DFT results

[HSE06 on r2SCAN geometries] amorphous InGaZnO4, Zn atom (neighbours O at 1.91, 1.94 and 1.98 Å; H at 1.71 Å; nearest metal Zn at 2.87 Å; 1.71 Å from the defect) at interstitial H (charge -1; as H on metal; nearest metals Zn at 1.7 Å, In at 1.9 Å, Zn at 2.7 Å, In at 2.9 Å and Ga at 3.3 Å) (remark: such values missed their lab check; a learned potential made the glass; usually not the lowest form at this charge; includes a lasting rearrangement of the glass): zinc-67 quadrupolar coupling C_Q = 21.3 MHz, quadrupole asymmetry parameter η = 0.81